{"compound": "BaPtWO6", "space_group": "P312, #149", "method": "mBJ", "remark": "doubtful", "electron effective mass m* [mₑ]": 3.06}
{"compound": "MgLu2SnO6", "space_group": "R-3, #148", "method": "LDA", "heat of formation [eV per atom]": -3.06}